NiRh2Se4 in Fd-3m was studied in r2SCAN, where its formation energy per atom equals -0.48 eV/atom.
Within r2SCAN, nabimusaite (KCa₁₂Si₄O₁₈(SO₄)₂F) is found to have a formation energy per atom of -3.08 eV/atom.
Tl2PaPu2S6 in C2/m was studied in r2SCAN+rVV10, where its formation energy per atom equals -1.59 eV/atom.
Within r2SCAN, BaSr in P6̄m2 is found to have a formation energy per atom of -0.04 eV/atom.